Simulation summary

Q: What does rev-vdW-DF2//r2SCAN+rVV10 give for H2O adsorbed on a full inhibitor layer of butanethiol (bound by BuSH + OH* → C4H9S* + H2O; 3.3 per nm²) on non-crystalline HfO$_{2}$ with 6.7 surface OH groups per square nanometer (1.19 nm² cell) (remark: r2SCAN+rVV10 missed its lab check on layers' densities and losses; one patch of a glass that a learned potential made)?
A: The molecular E$_{ads}$, negative for exothermic adsorption is -0.54 eV.

Task: estimate the RPBE ΔSCF on r2SCAN+rVV10 geometries result for an O atom (bonded to H and C, and to Cu of the surface) of intact adsorbed iPrOH on bare Cu(111) (coverage 1.14 per nm²).
Answer: O 1s BE (vs. E$_{F}$, one-point calibration to experiment) 532.70 eV

Q: What does r2SCAN+rVV10 give for the reaction O-[C3H7Cl2Si]* + MoCl5 → O-MoCl4* + [C3H7Cl2Si]Cl at a full inhibitor layer of trichloro(propyl)silane (bound by Si(nPr)Cl3 + H* → SiC3H7Cl2* + HCl; 2.7 per nm²) on amorphous Al2O3 with 7.2 OH per nm² (1.11 nm² cell) (remark: one patch of a glass that a learned potential made; the slab has a lower form)?
A: The reacting Si···Cl separation at the transition state is 2.19 Å, the reacting Mo···O separation at the transition state is 1.89 Å, the reacting Si···O separation at the transition state is 2.13 Å and the reacting Mo···Cl separation at the transition state is 2.55 Å.

Q: What does r2SCAN meta-GGA give for Hg substituting for Zn at the I1 intrinsic stacking fault on (0001) in ZnO (P6$_{3}$mc) (charge 0)?
A: The Bader charge of Hg at the site nearest the fault plane is 0.92 e, the nearest-neighbour distance of Hg at the site closest to the fault plane is 2.227 Å, the mercury Bader net charge away from the fault (bulk-like site) is 0.92 e, the Hg nearest-neighbour distance far from the fault plane is 2.226 Å and the relaxation volume far from the fault is 9.4 Å3.